Relaxed structures from a DFT study of Si on Sb's site at the Ga core of the 90° Shockley partial in GaSb (F-43m)

They can include metastable forms and reference structures, such as a clean host or a free molecule. Learned potentials proposed many of the starting structures, and made any amorphous part.

The defect in the dipole's cell (Ga288Sb287Si, charge -1), relaxed in r2SCAN:
576
Lattice="21.2393 -21.3152 0.0118 23.7565 21.3152 -0.032 0 0 17.3492" pbc="T T T"
Sb 22.123 -18.207 0.013
Ga 24.601 -17.311 0.011
Sb 24.493 -14.654 0.008
Sb 16.975 -14.634 0.01
Ga 19.486 -13.747 0.013
Ga 26.962 -13.724 0.002
Sb 11.881 -11.091 0.021
Sb 19.446 -11.084 0.009
Sb 26.924 -11.081 -0.001
Ga 21.957 -10.205 0.006
Sb 29.428 -7.568 -0.005
Sb 21.986 -7.545 0.006
Ga 24.494 -6.656 0.002
Ga 31.92 -6.707 0.017
Ga 9.304 -6.613 0.017
Ga 16.985 -6.632 -0.001
Sb 31.966 -4.055 0.016
Sb 24.61 -3.995 0.002
Sb 9.217 -3.949 0.018
Ga 4.147 -3.103 0.018
Ga 19.656 -3.095 -0.001
Ga 27.12 -3.098 -0.006
Sb 19.998 -0.45 0
Ga 1.232 0.449 0.035
Sb 22.838 3.104 -0.003
Sb 38.35 3.065 0.005
Si 15.502 3.231 0.012
Ga 17.765 3.975 0
Ga 25.362 4.008 -0.003
Ga 40.847 4.021 -0.01
Sb 18.044 6.624 0.006
Sb 33.094 6.607 0.023
Sb 25.49 6.665 -0.002
Ga 20.514 7.537 -0.003
Ga 28.012 7.547 0.002
Ga 35.625 7.528 -0.006
Sb 13.126 10.171 -0.017
Sb 20.561 10.191 0.002
Sb 28.058 10.211 -0.001
Ga 15.607 11.04 0.025
Ga 23.045 11.097 -0.007
Ga 30.575 11.101 0.012
Sb 23.017 13.756 -0.01
Sb 30.555 13.77 -0.004
Ga 18.051 14.571 -0.015
Ga 25.508 14.653 -0.012
Sb 25.407 17.312 -0.019
Ga 20.401 18.182 -0.016
Sb 3.774 -0.447 0.099
Ga 8.624 0.43 0.079
Ga 33.068 3.913 0.069
Sb 15.582 13.678 0.067
Ga 34.465 -3.263 0.188
Ga 15.029 0.896 0.331
Sb 34.983 -0.683 0.694
Ga 12.732 0.692 1.31
Sb 37.622 -0.655 1.919
Sb 13.23 -3.849 2
Sb 11.92 3.171 2.016
Ga 14.382 4.087 1.953
Sb 30.63 -11.107 2.144
Ga 13.176 -6.536 2.093
Ga 15.856 -3.008 2.128
Sb 31.101 -0.498 2.122
Sb 23.723 -0.443 2.149
Ga 26.272 0.46 2.093
Ga 42.513 0.473 2.14
Sb 19.1 3.11 2.134
Ga 7.04 4.049 2.119
Ga 9.428 7.579 2.091
Ga 24.12 18.194 2.148
Sb 18.389 -18.19 2.179
Ga 20.881 -17.293 2.182
Sb 20.755 -14.64 2.177
Sb 28.197 -14.626 2.152
Ga 15.658 -13.79 2.18
Ga 23.25 -13.757 2.173
Sb 15.652 -11.102 2.171
Sb 23.204 -11.102 2.17
Ga 33.131 -10.296 2.159
Ga 10.621 -10.156 2.193
Ga 18.177 -10.201 2.18
Ga 25.695 -10.206 2.171
Sb 33.114 -7.668 2.166
Sb 25.717 -7.554 2.169
Sb 10.636 -7.458 2.18
Sb 18.212 -7.528 2.184
Ga 20.742 -6.653 2.176
Ga 28.211 -6.676 2.162
Sb 5.457 -3.966 2.195
Sb 20.864 -3.991 2.181
Sb 28.303 -4.019 2.163
Ga 38.003 -3.271 2.168
Ga 30.797 -3.157 2.188
Ga 23.391 -3.092 2.167
Ga 7.966 -3.017 2.231
Sb 16.392 -0.391 2.212
Ga 5.091 0.456 2.249
Ga 18.89 0.458 2.205
Sb 4.601 3.1 2.17
Sb 26.626 3.107 2.152
Ga 36.933 3.863 2.167
Ga 21.601 3.992 2.158
Ga 29.197 3.968 2.16
Sb 21.749 6.648 2.164
Sb 29.289 6.643 2.162
Sb 36.884 6.573 2.156
Sb 14.358 6.71 2.158
Ga 16.837 7.549 2.157
Ga 31.834 7.508 2.205
Ga 24.245 7.556 2.165
Sb 16.852 10.183 2.187
Sb 24.296 10.217 2.165
Sb 31.866 10.203 2.178
Ga 19.323 11.081 2.169
Ga 26.8 11.114 2.165
Sb 19.288 13.729 2.169
Sb 26.784 13.778 2.161
Ga 21.76 14.633 2.16
Ga 29.293 14.684 2.167
Sb 21.651 17.287 2.15
Sb 23.775 20.853 2.159
Ga 35.588 -6.82 2.276
Sb 34.284 3.011 2.292
Sb 35.56 -4.187 2.376
Sb 7.682 -0.355 2.413
Ga 33.547 0.445 2.611
Sb 12.678 -0.363 3.854
Ga 12.089 -2.952 4.223
Sb 41.227 -0.464 4.245
Ga 29.869 0.447 4.243
Ga 38.653 0.452 4.202
Sb 15.414 3.119 4.229
Ga 10.697 4.103 4.199
Sb 10.661 6.731 4.25
Sb 24.486 -14.657 4.343
Sb 16.971 -14.649 4.343
Ga 19.485 -13.759 4.343
Ga 26.967 -13.772 4.335
Sb 19.449 -11.098 4.341
Sb 26.911 -11.125 4.335
Ga 29.394 -10.259 4.319
Ga 14.394 -10.151 4.329
Ga 21.959 -10.215 4.339
Sb 21.99 -7.556 4.337
Sb 29.383 -7.625 4.33
Sb 14.412 -7.457 4.301
Ga 31.883 -6.854 4.334
Ga 24.493 -6.658 4.336
Ga 16.958 -6.59 4.347
Sb 31.882 -4.236 4.331
Sb 24.609 -4.002 4.33
Ga 19.621 -3.078 4.346
Ga 27.113 -3.108 4.328
Sb 27.381 -0.453 4.303
Ga 1.252 0.459 4.328
Sb 22.846 3.106 4.323
Sb 38.318 3.097 4.32
Sb 8.223 3.228 4.319
Ga 17.908 3.965 4.321
Ga 25.374 4.004 4.32
Ga 40.843 4.007 4.308
Sb 18.024 6.626 4.331
Sb 25.505 6.669 4.326
Ga 20.509 7.523 4.331
Ga 35.626 7.512 4.336
Ga 13.141 7.574 4.317
Ga 28.029 7.561 4.326
Sb 13.122 10.203 4.336
Sb 20.554 10.177 4.332
Sb 28.083 10.235 4.327
Ga 23.037 11.088 4.334
Ga 30.606 11.147 4.337
Sb 23.008 13.746 4.33
Sb 30.62 13.836 4.328
Ga 18.051 14.592 4.347
Ga 25.497 14.641 4.326
Sb 25.385 17.297 4.319
Ga 20.408 18.199 4.314
Sb 22.132 -18.203 4.35
Ga 24.61 -17.307 4.351
Sb 11.881 -11.102 4.354
Ga 9.389 -6.491 4.357
Sb 39.216 -4.074 4.362
Sb 17.043 -3.917 4.35
Sb 9.419 -3.781 4.358
Ga 4.115 -3.116 4.351
Sb 3.76 -0.456 4.351
Sb 19.986 -0.435 4.417
Ga 15.162 0.452 4.382
Ga 22.533 0.455 4.358
Sb 30.428 3.064 4.357
Sb 33.088 6.596 4.406
Ga 15.618 11.023 4.363
Sb 15.602 13.652 4.407
Ga 34.291 -3.29 4.541
Ga 33.051 3.899 4.467
Ga 8.799 0.66 4.689
Sb 33.801 -0.696 5.065
Ga 11.084 0.649 5.686
Sb 31.15 -0.67 6.263
Sb 37.664 -0.504 6.434
Ga 42.493 0.456 6.42
Sb 11.821 3.141 6.364
Ga 14.312 3.994 6.443
Ga 9.436 7.568 6.438
Sb 18.362 -18.203 6.514
Ga 20.862 -17.308 6.518
Sb 20.742 -14.651 6.517
Sb 28.195 -14.617 6.52
Ga 23.241 -13.77 6.515
Ga 15.705 -13.738 6.51
Sb 15.675 -11.068 6.493
Sb 23.193 -11.113 6.512
Sb 30.634 -11.109 6.486
Ga 33.124 -10.265 6.517
Ga 10.621 -10.162 6.522
Ga 18.197 -10.189 6.506
Ga 25.684 -10.223 6.502
Sb 25.699 -7.573 6.506
Sb 33.111 -7.636 6.529
Sb 10.635 -7.466 6.522
Sb 18.229 -7.526 6.498
Ga 20.756 -6.655 6.504
Ga 28.193 -6.714 6.501
Ga 13.171 -6.544 6.492
Sb 28.254 -4.069 6.503
Sb 5.431 -4.001 6.51
Sb 20.879 -3.999 6.498
Sb 13.219 -3.854 6.478
Ga 30.743 -3.273 6.48
Ga 37.961 -3.17 6.51
Ga 23.405 -3.099 6.501
Ga 7.927 -3.046 6.505
Ga 15.814 -2.994 6.55
Sb 23.75 -0.451 6.513
Ga 26.255 0.478 6.493
Sb 4.604 3.113 6.509
Sb 19.113 3.092 6.502
Sb 26.605 3.122 6.5
Ga 21.623 3.983 6.496
Ga 29.157 4.006 6.495
Ga 37.038 3.992 6.527
Ga 7.055 4.062 6.516
Sb 14.329 6.645 6.481
Sb 21.747 6.645 6.5
Sb 29.274 6.67 6.505
Sb 36.95 6.66 6.502
Ga 16.816 7.513 6.504
Ga 24.249 7.543 6.496
Ga 31.811 7.547 6.541
Sb 16.84 10.158 6.531
Sb 24.295 10.204 6.498
Sb 31.857 10.228 6.515
Ga 19.321 11.052 6.502
Ga 26.799 11.096 6.497
Sb 19.296 13.7 6.5
Sb 26.773 13.758 6.492
Ga 21.759 14.64 6.496
Ga 29.279 14.655 6.491
Sb 21.655 17.3 6.488
Ga 24.127 18.206 6.487
Sb 23.802 20.869 6.464
Ga 35.596 -6.808 6.58
Sb 35.566 -4.176 6.648
Sb 7.341 -0.431 6.613
Ga 4.861 0.451 6.558
Ga 18.675 0.451 6.58
Sb 34.518 3.064 6.636
Sb 16.071 -0.336 6.73
Ga 35.236 0.49 6.945
Sb 11.078 -0.407 8.2
Ga 30.133 0.45 8.544
Sb 14.446 -7.51 8.638
Ga 11.716 -2.998 8.551
Sb 27.548 -0.455 8.595
Sb 41.385 -0.466 8.627
Ga 38.901 0.437 8.554
Sb 30.464 3.093 8.636
Ga 10.697 4.08 8.557
Sb 10.652 6.708 8.608
Ga 13.138 7.544 8.65
Sb 22.125 -18.206 8.688
Ga 24.604 -17.311 8.687
Sb 24.494 -14.654 8.683
Sb 16.975 -14.635 8.685
Ga 19.486 -13.746 8.687
Ga 26.963 -13.724 8.677
Sb 11.881 -11.092 8.695
Sb 19.445 -11.083 8.683
Sb 26.924 -11.081 8.674
Ga 14.406 -10.187 8.667
Ga 21.957 -10.206 8.68
Ga 29.418 -10.215 8.656
Sb 29.429 -7.569 8.671
Sb 21.985 -7.546 8.68
Ga 24.494 -6.657 8.677
Ga 31.922 -6.712 8.692
Ga 9.304 -6.615 8.691
Ga 16.985 -6.638 8.673
Sb 31.967 -4.058 8.691
Sb 39.206 -4.103 8.655
Sb 9.216 -3.952 8.693
Sb 17.105 -3.978 8.665
Sb 24.61 -3.996 8.676
Ga 4.149 -3.101 8.693
Ga 19.657 -3.105 8.673
Ga 27.12 -3.098 8.668
Sb 20.009 -0.459 8.674
Ga 1.232 0.449 8.71
Ga 22.521 0.456 8.657
Sb 8.276 3.107 8.659
Sb 22.844 3.104 8.671
Sb 38.35 3.065 8.68
Sb 15.509 3.237 8.677
Ga 33.066 3.912 8.744
Ga 17.989 4.048 8.675
Ga 25.367 4.009 8.671
Ga 40.847 4.02 8.665
Sb 33.094 6.607 8.698
Sb 18.06 6.682 8.68
Sb 25.492 6.667 8.673
Ga 28.013 7.548 8.677
Ga 35.625 7.527 8.669
Ga 20.543 7.559 8.672
Sb 13.126 10.173 8.659
Sb 20.569 10.207 8.677
Sb 28.058 10.212 8.673
Ga 15.609 11.037 8.7
Ga 23.054 11.106 8.667
Ga 30.576 11.1 8.687
Sb 15.582 13.676 8.742
Sb 23.02 13.762 8.665
Sb 30.555 13.77 8.67
Ga 18.052 14.57 8.66
Ga 25.512 14.657 8.663
Sb 25.409 17.315 8.656
Ga 20.401 18.182 8.659
Sb 3.774 -0.446 8.774
Ga 8.606 0.429 8.754
Ga 34.465 -3.265 8.863
Ga 14.952 0.677 9.01
Sb 34.983 -0.684 9.369
Ga 12.665 0.66 10.017
Sb 37.621 -0.656 10.594
Sb 13.231 -3.853 10.677
Sb 11.882 3.15 10.701
Sb 28.197 -14.626 10.829
Ga 23.25 -13.757 10.848
Sb 15.652 -11.102 10.846
Sb 23.204 -11.102 10.845
Sb 30.631 -11.106 10.821
Ga 33.133 -10.303 10.842
Ga 25.695 -10.206 10.846
Sb 33.116 -7.673 10.842
Sb 25.717 -7.554 10.844
Ga 28.211 -6.676 10.836
Ga 13.176 -6.54 10.768
Sb 28.303 -4.018 10.837
Ga 38.002 -3.272 10.843
Ga 23.392 -3.093 10.841
Ga 15.863 -3.036 10.815
Sb 31.101 -0.498 10.796
Sb 23.726 -0.443 10.826
Ga 26.274 0.46 10.768
Ga 42.512 0.473 10.815
Sb 4.605 3.1 10.846
Sb 19.137 3.102 10.85
Sb 26.624 3.107 10.829
Ga 36.932 3.862 10.842
Ga 21.632 3.996 10.846
Ga 29.196 3.968 10.836
Ga 7.045 4.05 10.802
Ga 14.296 4.136 10.835
Sb 29.289 6.643 10.837
Sb 36.883 6.572 10.831
Sb 14.351 6.748 10.849
Sb 21.754 6.653 10.844
Ga 9.427 7.58 10.776
Ga 24.25 7.559 10.842
Sb 24.298 10.219 10.841
Ga 19.325 11.081 10.847
Ga 26.802 11.115 10.84
Sb 19.288 13.729 10.845
Sb 26.785 13.779 10.836
Ga 21.76 14.634 10.836
Ga 29.293 14.685 10.842
Sb 21.651 17.287 10.825
Ga 24.119 18.194 10.823
Sb 23.774 20.854 10.834
Sb 18.389 -18.191 10.853
Ga 20.882 -17.292 10.857
Sb 20.755 -14.64 10.851
Ga 15.658 -13.791 10.854
Ga 10.621 -10.157 10.868
Ga 18.177 -10.202 10.855
Sb 10.636 -7.46 10.855
Sb 18.212 -7.529 10.861
Ga 20.742 -6.656 10.851
Sb 5.457 -3.966 10.87
Sb 20.865 -3.994 10.857
Ga 30.797 -3.158 10.861
Ga 7.967 -3.017 10.906
Sb 16.412 -0.422 10.917
Ga 18.905 0.447 10.875
Ga 5.091 0.456 10.926
Ga 16.846 7.549 10.856
Ga 31.834 7.507 10.88
Sb 16.852 10.184 10.865
Sb 31.866 10.203 10.853
Ga 35.588 -6.822 10.952
Sb 34.284 3.011 10.966
Sb 35.56 -4.189 11.051
Sb 7.682 -0.355 11.094
Ga 33.547 0.444 11.285
Sb 12.682 -0.374 12.55
Ga 12.087 -2.964 12.902
Sb 41.227 -0.464 12.92
Ga 29.869 0.447 12.917
Ga 38.652 0.452 12.876
Ga 10.7 4.096 12.915
Sb 10.665 6.726 12.929
Sb 22.132 -18.203 13.024
Ga 24.61 -17.307 13.027
Sb 24.486 -14.658 13.018
Sb 16.971 -14.649 13.017
Ga 19.484 -13.759 13.018
Ga 26.967 -13.772 13.013
Sb 11.881 -11.103 13.029
Sb 19.448 -11.098 13.016
Sb 26.91 -11.125 13.01
Ga 29.393 -10.258 12.996
Ga 14.394 -10.152 13.004
Ga 21.959 -10.215 13.014
Sb 21.99 -7.556 13.013
Sb 29.383 -7.625 13.004
Sb 14.412 -7.459 12.977
Ga 31.883 -6.854 13.008
Ga 24.493 -6.658 13.01
Ga 16.959 -6.595 13.028
Ga 9.388 -6.493 13.033
Sb 31.881 -4.236 13.005
Sb 39.215 -4.074 13.037
Sb 24.609 -4.002 13.005
Sb 17.045 -3.923 13.041
Sb 9.417 -3.784 13.034
Ga 4.115 -3.116 13.026
Ga 19.621 -3.079 13.021
Ga 27.112 -3.108 13.002
Sb 3.761 -0.456 13.028
Sb 27.381 -0.453 12.978
Ga 1.252 0.459 13.003
Ga 22.534 0.454 13.033
Sb 15.414 3.114 13.008
Sb 22.846 3.106 13.018
Sb 30.428 3.064 13.032
Sb 38.318 3.097 12.994
Sb 8.224 3.227 13.005
Ga 17.909 3.965 13.019
Ga 25.375 4.004 13.002
Ga 40.843 4.006 12.982
Sb 18.024 6.626 13.026
Sb 25.506 6.669 13.004
Ga 20.509 7.522 13.012
Ga 35.626 7.512 13.01
Ga 13.145 7.569 13.036
Ga 28.029 7.561 13.002
Sb 13.123 10.199 13.023
Sb 20.554 10.177 13.01
Sb 28.083 10.235 13.003
Ga 15.618 11.021 13.045
Ga 23.037 11.088 13.009
Ga 30.606 11.147 13.012
Sb 23.008 13.746 13.005
Sb 30.62 13.836 13.003
Ga 18.051 14.591 13.023
Ga 25.497 14.641 13.001
Sb 25.385 17.297 12.993
Ga 20.408 18.199 12.989
Sb 19.988 -0.436 13.098
Ga 15.17 0.444 13.072
Ga 33.051 3.899 13.141
Sb 33.088 6.596 13.081
Sb 15.602 13.651 13.083
Ga 34.29 -3.29 13.216
Ga 8.809 0.659 13.369
Sb 33.801 -0.696 13.74
Ga 11.091 0.664 14.377
Sb 31.15 -0.67 14.937
Sb 37.664 -0.503 15.109
Ga 42.493 0.456 15.095
Sb 11.872 3.14 15.054
Ga 9.439 7.565 15.12
Sb 23.801 20.869 15.138
Sb 18.362 -18.203 15.188
Ga 20.861 -17.308 15.191
Sb 20.742 -14.651 15.191
Sb 28.195 -14.618 15.196
Ga 23.24 -13.77 15.189
Ga 15.705 -13.738 15.185
Sb 15.675 -11.068 15.169
Sb 23.192 -11.113 15.186
Sb 30.635 -11.111 15.161
Ga 33.122 -10.261 15.198
Ga 10.621 -10.162 15.198
Ga 18.198 -10.191 15.182
Ga 25.684 -10.223 15.177
Sb 25.699 -7.573 15.18
Sb 33.11 -7.632 15.205
Sb 10.636 -7.466 15.198
Sb 18.23 -7.529 15.177
Ga 20.756 -6.653 15.18
Ga 28.192 -6.713 15.175
Ga 13.172 -6.542 15.168
Sb 28.253 -4.069 15.178
Sb 5.43 -4.001 15.184
Sb 20.878 -3.996 15.175
Sb 13.223 -3.853 15.158
Ga 30.743 -3.272 15.153
Ga 37.961 -3.169 15.185
Ga 23.404 -3.099 15.176
Ga 7.926 -3.046 15.182
Ga 15.813 -2.971 15.232
Sb 23.747 -0.451 15.191
Ga 4.866 0.45 15.233
Ga 18.664 0.463 15.249
Ga 26.254 0.477 15.169
Sb 4.603 3.112 15.185
Sb 19.078 3.104 15.217
Sb 26.607 3.121 15.179
Ga 21.593 3.98 15.183
Ga 29.158 4.005 15.171
Ga 37.039 3.992 15.201
Ga 7.052 4.062 15.198
Sb 14.337 6.592 15.175
Sb 21.744 6.641 15.179
Sb 29.274 6.67 15.18
Sb 36.95 6.66 15.177
Ga 16.804 7.508 15.204
Ga 24.244 7.541 15.172
Ga 31.811 7.547 15.216
Sb 16.839 10.152 15.209
Sb 24.293 10.202 15.174
Sb 31.857 10.228 15.19
Ga 19.317 11.049 15.18
Ga 26.797 11.094 15.172
Sb 19.295 13.697 15.176
Sb 26.772 13.757 15.167
Ga 21.758 14.639 15.172
Ga 29.277 14.655 15.166
Sb 21.655 17.299 15.163
Ga 24.126 18.206 15.162
Ga 35.596 -6.807 15.255
Sb 35.566 -4.175 15.323
Sb 7.347 -0.431 15.292
Sb 34.518 3.064 15.311
Ga 14.407 3.916 15.329
Sb 16.065 -0.313 15.431
Ga 35.236 0.491 15.619
Sb 11.101 -0.397 16.882
Ga 11.715 -2.99 17.225
Ga 30.132 0.45 17.219
Ga 38.902 0.437 17.229
Ga 10.706 4.069 17.23
Ga 14.406 -10.186 17.342
Ga 29.417 -10.215 17.329
Sb 14.446 -7.508 17.314
Sb 39.206 -4.102 17.329
Sb 17.105 -3.972 17.34
Sb 27.548 -0.456 17.27
Sb 41.385 -0.466 17.301
Ga 22.511 0.457 17.332
Sb 8.281 3.107 17.334
Sb 30.466 3.093 17.311
Sb 10.662 6.702 17.281
Ga 13.152 7.542 17.322
